First-principles data

nickel bismuth telluride (NiBi<sub>3</sub>Te) (space group P2<sub>1</sub>/m); r2SCAN+rVV10; d<sub>NN</sub>(Ni–Ni) 2.66 Å; Ni–Bi nearest-neighbor distance 2.70 Å; Bi–Te nearest-neighbor distance 3.09 Å
Sr10Pd (space group C2/m); r2SCAN; Sr–Pd nearest-neighbor distance 3.01 Å; d<sub>NN</sub>(Sr–Sr) 4.26 Å
barium palladium zinc germanide (Ba<sub>2</sub>Pd<sub>4</sub>ZnGe<sub>3</sub>) (space group P-4m2); r2SCAN; Pd–Ge nearest-neighbor distance 2.56 Å; Pd–Zn nearest-neighbor distance 2.60 Å; Ba–Zn nearest-neighbor distance 3.40 Å
La4In5 (space group P63/mcm); r2SCAN; La–In nearest-neighbor distance 3.17 Å; d<sub>NN</sub>(In–In) 3.37 Å; d<sub>NN</sub>(La–La) 3.37 Å
sodium silver copper chloride (Na<sub>2</sub>AgCuCl<sub>5</sub>) (space group Cmc2<sub>1</sub>); r2SCAN+U; Cu–Cl nearest-neighbor distance 2.24 Å; Ag–Cl nearest-neighbor distance 2.59 Å; Na–Cl nearest-neighbor distance 2.71 Å
rubidium strontium plutonium oxide (Rb<sub>2</sub>SrPuO<sub>4</sub>) (space group P2/m); r2SCAN+U; Pu–O nearest-neighbor distance 2.18 Å; Sr–O nearest-neighbor distance 2.52 Å; Rb–O nearest-neighbor distance 2.86 Å
C<sub>15</sub>H<sub>13</sub>N<sub>3</sub>O<sub>5</sub> (space group P-1); r2SCAN+rVV10; H–O nearest-neighbor distance 0.98 Å; C–H nearest-neighbor distance 1.08 Å; O–N nearest-neighbor distance 1.22 Å; C–N nearest-neighbor distance 1.29 Å; C–O nearest-neighbor distance 1.35 Å; d<sub>NN</sub>(C–C) 1.38 Å
silver copper titanium selenide (AgCuTiSe<sub>3</sub>) (space group P2<sub>1</sub>/m); r2SCAN; Cu–Se nearest-neighbor distance 2.34 Å; Ti–Se nearest-neighbor distance 2.51 Å; Ag–Se nearest-neighbor distance 2.76 Å
C<sub>12</sub>H<sub>16</sub>FeN<sub>6</sub>O<sub>2</sub>S<sub>2</sub> (space group P-1); r2SCAN+rVV10; O–H nearest-neighbor distance 0.98 Å; C–H nearest-neighbor distance 1.08 Å; C–N nearest-neighbor distance 1.17 Å; C–S nearest-neighbor distance 1.63 Å; Fe–N nearest-neighbor distance 1.90 Å
Na<sub>4</sub>Co<sub>7</sub>P<sub>6</sub>O<sub>24</sub> (space group Cm); r2SCAN+U; P–O nearest-neighbor distance 1.51 Å; Co–O nearest-neighbor distance 1.98 Å; Na–O nearest-neighbor distance 2.28 Å
InSr<sub>2</sub>TeS<sub>5</sub> (space group Cmc2<sub>1</sub>); r2SCAN+rVV10; Te–S nearest-neighbor distance 2.43 Å; In–S nearest-neighbor distance 2.44 Å; Sr–S nearest-neighbor distance 3.00 Å
Ba<sub>2</sub>Mg<sub>5</sub>Zn<sub>3</sub> intermetallic (space group Ibam); r2SCAN; Mg–Zn nearest-neighbor distance 2.72 Å; Ba–Zn nearest-neighbor distance 3.50 Å
thorium osmium chloride (Th<sub>6</sub>OsCl<sub>15</sub>) (space group Im-3m); r2SCAN+rVV10; Th–Os nearest-neighbor distance 2.79 Å; Th–Cl nearest-neighbor distance 2.80 Å
strontium manganese rhodium arsenide (Sr<sub>2</sub>MnRh<sub>4</sub>As<sub>3</sub>) (space group P-4m2); r2SCAN; Rh–As nearest-neighbor distance 2.46 Å; Mn–Rh nearest-neighbor distance 2.50 Å; Sr–As nearest-neighbor distance 3.23 Å
Rb3Tl2InI6 (space group C2/m); r2SCAN+rVV10; In–I nearest-neighbor distance 3.50 Å; Tl–I nearest-neighbor distance 3.51 Å; Rb–I nearest-neighbor distance 3.62 Å
Pd<sub>3</sub>NiTi<sub>2</sub>ZrAs<sub>4</sub> (space group Pm); r2SCAN; Ni–As nearest-neighbor distance 2.39 Å; Pd–As nearest-neighbor distance 2.42 Å; Ti–As nearest-neighbor distance 2.55 Å; Zr–As nearest-neighbor distance 2.68 Å